Calculated properties

CoSc6Br10 (P-1, #2)
functional: r²SCAN+rVV10
formation energy per atom: -1.66 eV/atom

C27H28AsI2PPd (P1, #1)
functional: r²SCAN+rVV10
formation energy per atom: -0.03 eV/atom

Ac4AgO7 (C2/m, #12)
functional: r2SCAN
formation energy per atom: -3.07 eV/atom

YMg14Nb (Amm2, #38)
functional: r2SCAN
formation energy per atom: 0.07 eV/atom

LaYGaAl (Amm2, #38)
functional: r2SCAN
formation energy per atom: -0.57 eV/atom

Rb2Ca2NpO6 (C2/m)
functional: r2SCAN
formation energy per atom: -2.86 eV/atom

CaSn2Br6 (C2/m, #12)
functional: r²SCAN+rVV10
formation energy per atom: -1.31 eV/atom

Ti2CrPt (P4/mmm, #123)
functional: r2SCAN
formation energy per atom: -0.54 eV/atom

KAm2Cl8 (P-1, #2)
functional: r²SCAN+rVV10
formation energy per atom: -2.15 eV/atom

Li2Sr4Si4ON8 (P4/mnc, #128)
functional: r2SCAN
formation energy per atom: -1.52 eV/atom

Mg4TiZn5 (P4/mmm, #123)
functional: r2SCAN
formation energy per atom: -0.10 eV/atom

Sr5Pd2Au (I4/mcm, #140)
functional: r2SCAN
formation energy per atom: -0.55 eV/atom